Calculated properties

When BiP5 [#11] is calculated with r²SCAN (remark: has imaginary modes; may be too low, without LO-TO splitting), the highest phonon frequency is 471 cm-1.
We ran r²SCAN on CaLa2RhO6 [P21/c] and found that its vibrational free energy (50 K) is 56 meV/atom, its vibrational free energy (100 K) is 54 meV/atom, its vibrational free energy (200 K) is 43 meV/atom, its vibrational free energy (298 K) is 24 meV/atom, its vibrational free energy (600 K) is -73 meV/atom and its vibrational free energy (1000 K) is -258 meV/atom.
We ran r²SCAN+U on FeScIn2O6 [R3] (at 600 K) and found that its lattice thermal conductivity within one 100 nm grain (a) is 3.7 W/(m K), its lattice thermal conductivity within one 100 nm grain (b) is 3.7 W/(m K) and its lattice thermal conductivity within one 100 nm grain (c) is 3.6 W/(m K).
We ran r²SCAN on magnesium oxide [#186] (at 600 K) and found that its median free path (heat carriers) is 23 nm, its median speed (heat carriers) is 4.6 km/s and its median lifetime (heat carriers) is 4.4 ps.